{"compound": "Rh-In-Sn compound Rh₄InSn₃", "space_group": "R3", "method": "r2SCAN", "shear modulus μ [GPa]": 54, "E [GPa]": 145}